{"compound": "monoclinic BaW2O6", "space_group": "No. 12", "system": "gap: G0W0", "method": "the Bethe-Salpeter equation (on r2SCAN's bands, from G0W0's gap)", "calculated photon energy of the first bright exciton (counted from G0W0's gap) [eV]": 2.15}
{"compound": "Na2MoO4", "space_group": "Fd-3m", "system": "gap: G0W0", "method": "the Bethe-Salpeter equation (on r2SCAN's bands, from G0W0's gap)", "calculated photon energy of the first bright exciton (counted from G0W0's gap) [eV]": 4.86}